alpha-alumina, substitutional Ca impurity at the Al site adjacent to a substitutional Ge impurity at the Al site, charge +2, spin 1, about C1 symmetry, nucleus: Al with 6 O at 1.80 to 2.15 Å, 5.86 Å from the atom with the most spin / HSE06 / quadrupole coupling eQVzz/h of ²⁷Al: -7.07 MHz / field-gradient asymmetry η: 0.86 / net spin on the atom (in its Voronoi cell): -0.007 electrons / net s spin on the atom (in its PAW sphere): -0.003 electrons / net p spin on the atom (in its PAW sphere): -0.004 electrons / net d spin on the atom (in its PAW sphere): -0.001 electrons
F-43m AlAs host with tellurium incorporated at 3.12% of the arsenic lattice positions (6.8×10²⁰ cm⁻³), periodic array of neutral dopants, at the undoped r2SCAN lattice, no spin-orbit coupling / LAK on r²SCAN geometries (remark: not checked against measurements) / shift on doping of the lowest level into which the conduction band edge splits: -0.146 eV / spectral weight of the lowest level into which the conduction band edge splits: 33 % / shift on doping of the second-lowest level into which the conduction band edge splits: 0.000 eV / spectral weight of the second-lowest level into which the conduction band edge splits: 67 %
monoclinic ZrO2 (P21/c), Nb on Zr's site next to Sr on Zr's site, charge -2, spin 1/2, about C1 symmetry, nucleus: O with 1 Zr at 1.99 Å, 1 Nb at 2.01 Å and 1 Sr at 2.44 Å, 2.01 Å from the atom with the most spin / HSE06 (remark: the sign means little, as η is near 1) / quadrupole coupling eQVzz/h of ¹⁷O: 1.90 MHz / field-gradient asymmetry η: 0.97
O-covered cubic TaN(100) at a coverage of 7.8 O atoms/nm², starting from the clean surface, 0.77 nm² cell / r²SCAN+rVV10 (remark: a rebuilt layer, which a real surface needn't reach; r2SCAN+rVV10's magnetism here may be an artefact; the starting surface has a lower form) / mean Bader charge before the modification (surface Ta bonded to 1 O of the added atoms): 1.90 e / mean Bader charge after the modification (surface Ta bonded to 1 O of the added atoms): 2.27 e / mean length of the intact back bonds to N before the modification (surface Ta bonded to 1 O of the added atoms): 2.189 Å / mean length of the intact back bonds to N after the modification (surface Ta bonded to 1 O of the added atoms): 2.198 Å
alpha-cristobalite SiO2 (101) surface carrying 4.9 × 10¹⁴ single silanols/cm², band of the bend of CH bonded to two C and Ru (mixed with the Si-O stretch of OH bonded to Ru and Si; the 5th highest in wavenumber of 5 such; 6 modes per cell) at the reacting site after the step O-H* + RuCp2 → O-Ru(C5H5)* + CpH, 1.6 nm² cell / r²SCAN+rVV10 (remark: such values missed their lab check in r2SCAN+rVV10; the product may have lower forms) / harmonic wavenumber of the band's lowest mode: 818 cm-1 / harmonic wavenumber of the band's highest mode: 903 cm-1
polar orthorhombic HfO2 (space group 29) with cation-site Pr at 18.8% and compensating O vacancies on 4.69% of the O sublattice, stress-free, one quasi-random Hf26Pr6O61 cell / PBEsol (remark: the polar phase is strongly distorted) / mean static permittivity (at fixed strain): 24.5 / static permittivity along the long axis a (at fixed strain): 23.1 / static permittivity along b (at fixed strain): 25.4 / static permittivity along the polar axis c (at fixed strain): 25.1
a-InGaZnO (In:Ga:Zn = 2:3:1), O atom (bonded to 1 In, 1 Ga and 1 Zn; to 1 In, 1 Ga and 2 Zn without the defect; 3.25 Å from the defect) at an O vacancy with one H 4.2 Å away (charge -1; as H on metal; the missing O was bonded to 2 In and 2 Ga; the metals nearest to the vacant site are In at 1.6 Å, Zn at 1.8 Å, Ga at 1.9 Å, Ga at 3.1 Å and Ga at 3.6 Å) / r2SCAN (remark: not checked against measurements; a learned potential made the glass; it may ionize in a larger cell; metals trap two of the electrons, and in HSE06 such forms are almost never as stable as charge +1; without the cell's charged background, about 0.2 eV higher per unit of positive charge; with the core hole its sign may differ) / initial-state O 1s binding-energy shift (relative to its element's mean in the defect-free film): -0.69 eV / initial-state O 1s binding-energy shift (relative to the same atom without the defect): -0.55 eV
orthorhombic Sb2Se3 (Pnma), P on Se's site, on the 4c site with 3 Sb neighbours at a mean 2.87 Å, with the pure elements as reservoirs / rev-vdW-DF2 with HSE06 band edges (remark: not checked against measurements) / formation energy with Fermi level in mid gap: 1.08 eV / most stable charge with Fermi level in mid gap: -1 e
the gas-phase dissociative ionization e⁻ + As(NCO)3 → As(NCO)2 + NCO⁺ + 2 e⁻ / CCSD(T)//ωB97X-D3(BJ) (remark: not checked against measurements) / thermochemical threshold energy at 0 K: 15.01 eV
bare Ir(111), band of the Ge-H stretch of GeH3 bonded to Ir (2 modes per cell) at the reacting site after the step GeH4 → GeH3* + H*, 1.0 nm² cell / rev-vdW-DF2 (remark: not checked against measurements; the product may have lower forms) / infrared intensity (per cell, field normal to the surface): 23 km/mol
reaction Rh(acac)(cod)* → Rh(CH3C(O)CHC(CH2)O)(cod)* + H* on Rh(111) precovered with 15.9 Zn per nm², 1.57 nm² cell, acac: acetylacetonate, cod: 1,5-cyclooctadiene / harmonic transition-state theory on RPBE//rev-vdW-DF2 (remark: may be too fast, as any rise to the separated fragments isn't counted) / log10 of the reaction probability per collision from the gas (300 °C): -30.8
tetragonal Al2SbAs (P-4m2, tetragonal), substitutional B impurity at the Sb site, an ordered alloy / HSE06 / distance from the B atom to its nearest neighbour, Al (charge 0): 2.14 Å / displacement of the B atom from the lattice site (charge 0): 0.14 Å / distance from the B atom to its nearest neighbour, Al (charge -1): 2.13 Å / displacement of the B atom from the lattice site (charge -1): 0.09 Å / distance from the B atom to its nearest neighbour, Al (charge -2): 2.09 Å / displacement of the B atom from the lattice site (charge -2): 0.00 Å
clean ruthenium (10-10) surface, ordered monolayer of the amine C6H7N (R-NH2 → RNH2*, R = phenyl), 3.49 molecules per nm², 2 per cell / r²SCAN+rVV10 on rev-vdW-DF2 geometries (remark: not checked against measurements; a ring has leant over, and binds through its carbons) / reaction energy per molecule (from the uncoated surface and the gas, negative if favourable): -1.90 eV
unmodified AlN (10-10) surface, ordered monolayer of the carboxylic acid C13H10O2 (R-COOH → RCOO* + H*, R = biphenyl-4-yl, H* on a surface anion), 3.24 molecules per nm², 1 per cell / rev-vdW-DF2 / mean number of bonds to the surface: 2 per molecule / mean bond length from the molecule's O to the surface's Al: 1.88 Å
H at an interstitial site in amorphous In-Al-Zn oxide (In:Al:Zn = 3:1:2 at. ratio) / r2SCAN (remark: a learned potential made the glass; not checked against measurements) / standard deviation over sites of the lowest single-hop barrier (charge +1, the proton moves to another O): 0.33 eV
bare β-Si3N4(0001), Zr atom (bonded to 4 N, and to 3 N of the surface) of intact adsorbed Zr(NEtMe)4, coverage 0.67 per nm² / r²SCAN+rVV10 (remark: the surface is metastable, as it has a lower form; partly dissociated, with a bond stretched by over 18%) / shortest bond length Zr-N: 2.13 Å / longest bond length Zr-N: 2.52 Å / shortest bond length Zr-N (to the surface): 2.34 Å / longest bond length Zr-N (to the surface): 2.42 Å / height above the adsorbate-free surface's top heavy atom: 1.1 Å
bare hexagonal La2O3(0001), ordered monolayer of the alcohol C8H18O (R-OH → RO* + H*, R = octyl, H* on a surface anion), 3.74 molecules per nm², 2 per cell / r²SCAN+rVV10 on rev-vdW-DF2 geometries (remark: this kind of calculation missed its lab check; such changes were mostly too negative; includes a rearrangement of the surface) / change in work function on coating (the step in the vacuum level, with no band bending): -1.26 eV
thermal ALD of W on W(110) from W(C6H6)2, then O2, then NH3, doses: 10 Pa for 2 s then 100 Pa for 10 s then 100 Pa for 10 s, with 5 s purges / a mean-field microkinetic model on rev-vdW-DF2 (worse than guessing on published processes) (remark: this model missed its lab check; the model has no sink for the precursor's carbon, so any that stays limits growth; no sign that the precursor is stable; saturation is unsure, as dense layers rebuild the surface; rests on which adsorbates are assumed to crowd each other; the precursor may go on decomposing, so the real window may end far lower; the film may be impure) / highest temperature of the ALD window (scanned from 50 to 400 °C): 400 °C
a-InGaZnO (In:Ga:Zn = 10:1:1), O atom (bonded to 3 In and 1 Ga; 3.21 Å from the defect) at an O vacancy (charge +2; the missing O was bonded to 2 In and 1 Ga; nearest metals Ga at 2.1 Å, In at 2.4 Å, In at 2.4 Å, Zn at 2.9 Å and In at 3.5 Å) / r2SCAN (remark: not checked against measurements; a learned potential made the glass; without the cell's charged background, about 0.2 eV higher per unit of positive charge; with the core hole its sign may differ) / initial-state O 1s binding-energy shift (relative to its element's mean in the defect-free film): 0.30 eV / initial-state O 1s binding-energy shift (relative to the same atom without the defect): 0.12 eV
hydroxylated anatase TiO2(001), with 4.7 terminal OH per nm², surface Ti atom (bonded to 4 O, and to 2 F of the adsorbate; 1.6 Å below the adsorbate-free surface's top heavy atom) beside reacted NF3 (split into NO (with O from the slab, with no bond to the surface) and 3 × F (on Ti)), coverage 0.78 per nm² / HSE06 ΔSCF on r²SCAN+rVV10 geometries (remark: its lab check passed, but had no case like this; the real surface's full reconstruction is left out; its calibration, in a metal, may not carry over; other products may be lower; less sure for a transition metal in a compound) / core-level Ti 2p3/2 binding energy (from the vacuum level of the adsorbate-free surface, calibrated to one measured line): 463.96 eV
gaseous HfH(iPr)3, name: hydridotriisopropylhafnium / binary-encounter-Bethe (BEB) theory on G0W0 levels//ωB97X-D3(BJ) (remark: not checked against measurements) / total electron-impact ionization cross section at 10 eV: 0.777 Å² / total electron-impact ionization cross section at 12 eV: 2.24 Å² / total electron-impact ionization cross section at 15 eV: 6.02 Å² / total electron-impact ionization cross section at 20 eV: 13.9 Å² / total electron-impact ionization cross section at 30 eV: 24.5 Å² / total electron-impact ionization cross section at 50 eV: 32.5 Å²
amorphous In-Ga-Zn oxide (In:Ga:Zn = 1:4:1), In atom (bonded to 6 O at 2.12 to 2.34 Å), defect-free, quenched sample 6 / r2SCAN (remark: such values missed their lab check, which had only other elements; a learned potential made the glass; the sign means little, as η is near 1) / quadrupole coupling C_Q of ¹¹⁵In: -109 MHz / field-gradient asymmetry η: 0.99
hexagonal germanium nitride (P63/m, hexagonal), β-Si3N4-type structure, in tension along [2-1-10], other stresses relaxed / r2SCAN (remark: this method missed its lab check; the crystal gives way abruptly) / ideal tensile strength (first peak of the true stress): 38.6 GPa
third TS in the aqueous-phase Hf-O bond cleavage of HfF3-OHf(OH)3 (a cluster model of HfO2) by H2O2 without breaking its O-O bond, 3 further explicit waters, etchant at 1 mol/L, a path on which the metal first binds the new group; at this point: H transfer / B3LYP-D4/C-PCM / Hf-O distance (bond to the leaving group): 2.203 Å / magnitude of the imaginary frequency: 599 cm-1
Fe_4 cluster on TiN(111) with F at 100% of the next-layer N sites / r²SCAN+rVV10 (remark: an idealized termination; this method missed its lab check; reactions weren't searched for, so a lower one may exist) / energy of a form that breaks surface bonds, relative to the lowest intact form: -1.94 eV
cubic diamond (carbon), substitutional Cu dopant, charge -1, 2 unpaired electrons / r²SCAN + T-matrix (remark: not checked against measurements; leaves out scattering by the defect's spin or reorientation; rough, as its spin state depends on the k-points) / lowest resonant phonon-scattering frequency (sharp or broad, from the scattering phase shifts): 6.3 THz
gas-phase ligand exchange Cu(acac)2 + Si2H6 → CuH(acac) + CH3C(O)CHC(CH3)OSiH2SiH3, acac: acetylacetonate / transition-state theory with Eckart tunneling on r²SCAN-D4//ωB97X-D3(BJ) (remark: not checked against measurements; a lower saddle may exist) / log10 of the rate constant in cm³ molecule⁻¹ s⁻¹ (100 °C, high-pressure limit): -25.9 / log10 of the rate constant in cm³ molecule⁻¹ s⁻¹ (200 °C, high-pressure limit): -23.5 / log10 of the rate constant in cm³ molecule⁻¹ s⁻¹ (300 °C, high-pressure limit): -22.0 / log10 of the rate constant in cm³ molecule⁻¹ s⁻¹ (400 °C, high-pressure limit): -20.9
β-PbF2 (111) surface, reaction Pb* + 2 F* + 2 SiH4(g) → Pb vacancy + PbH2(g) + 2 SiH3F(g) at a top Pb atom (originally bonded to 7 F), 1.35 nm² cell / rev-vdW-DF2//r²SCAN+rVV10 (remark: r2SCAN+rVV10 missed its lab check on which materials etch; may include a rearrangement of the surface; the vacancy's form may be peculiar to r2SCAN+rVV10) / overall reaction energy per atom removed: 3.33 eV
reaction of MoCl2I3 with HI to form MoClI4 and HCl in the gas phase / transition-state theory with Eckart tunneling on PW6B95-D3(BJ)//ωB97X-D3(BJ) (remark: the same calculation in ωB97M-V missed its lab check on rates) / log10 of the rate constant in cm³ molecule⁻¹ s⁻¹ (100 °C, high-pressure limit): -17.4 / log10 of the rate constant in cm³ molecule⁻¹ s⁻¹ (200 °C, high-pressure limit): -16.8 / log10 of the rate constant in cm³ molecule⁻¹ s⁻¹ (300 °C, high-pressure limit): -16.3 / log10 of the rate constant in cm³ molecule⁻¹ s⁻¹ (400 °C, high-pressure limit): -16.0
hydroxylated monoclinic HfO2 (-111) facet with 2.3 terminal OH and 2.3 μ-OH groups per nm², S atom (bonded to O and Cl, and to O of the surface; accepting an H bond from O) of intact adsorbed SOCl2, coverage 0.76 per nm² / r²SCAN ΔSCF on r²SCAN+rVV10 geometries (remark: not checked against measurements; partly dissociated, with a bond stretched by over 18%; at best metastable, as a reacted form is lower) / initial-state part of the S 2p3/2 shift (relative to S bonded to O and 2 Cl in gaseous SOCl2): -0.78 eV
Cu(Me-amd) adsorbed on Al-terminated θ-CuAl2(001) precovered with 6.8 CH3 per nm², 1.46 nm² cell, Me-amd: N,N'-dimethylacetamidinate / RPBE//rev-vdW-DF2 (remark: the same calculation in rev-vdW-DF2 missed its lab check on clean surfaces; the surface itself rearranges; the layer rearranges into a higher form than its reference, and a lower one may exist) / adsorption energy (negative if bound): -1.46 eV
hexagonal gallium nitride, substitutional Al impurity at the Ga site adjacent to a substitutional Li impurity at the Ga site, net spin 1 μB at charge -1 and 0 μB at charge -2 / HSE06 (remark: the carrier changes its orbital on the way; such barriers missed their lab check, and real ones can be far lower) / classical capture barrier from the configuration-coordinate curves (electron capture at charge -1): 0.47 eV / Marcus capture barrier (electron capture at charge -1): 0.66 eV / Marcus capture barrier (hole capture at charge -2): 0.08 eV